DFT results

At the DFT-PBEsol level, Al₅SbP₂As₂ in P1, No. 1 shows a mean distance from Sb to its 4 nearest neighbours of 2.625 Å.

According to DFT-PBEsol, Ba₄Zr₂SnPbO₁₂ in I4/mmm, No. 139 has a formation energy of -2.75 eV/atom.